Computed values

| crystal | case | method | remark | Mo 3d5/2 BE (vs. EF, one-point calibration to experiment) [eV] | ΔBE(Mo 3d5/2) vs. the substrate peak [eV] |
|---|---|---|---|---|---|
| bare Mo(110) surface | surface Mo atom (bonded to 10 Mo, and to Cl of the adsorbate; level with the adsorbate-free surface's top heavy atom; one of 10 alike) beside reacted WCl6 (split into Cl2W (on Mo) and 4 × Cl (on Mo)), adsorbate coverage of 0.89 per nm² | RPBE ΔSCF on r2SCAN+rVV10 geometries | its lab check passed, but had no case like this; other products may be lower | 227.74 | -0.16 |